With r2SCAN+rVV10, we obtain for the reaction Co(CO)3(NO) → Co(CO)3* + NO* on bare ruthenium(0001) (1.01 nm² cell) (remark: the saddle may be that of another motion) a dTS(Co–N) of the bond cleaved in the reaction of 2.82 angstrom and a lower bound on the magnitude of the imaginary vibrational frequency at the transition state of 77 cm^-1.